{"formula": "Np3MgTl2O12", "sg": "#12", "xc": "DFT-r2SCAN", "Np–O nearest-neighbor distance [Å]": 1.85, "Mg–O nearest-neighbor distance [Å]": 2.05, "Tl–O nearest-neighbor distance [Å]": 2.89}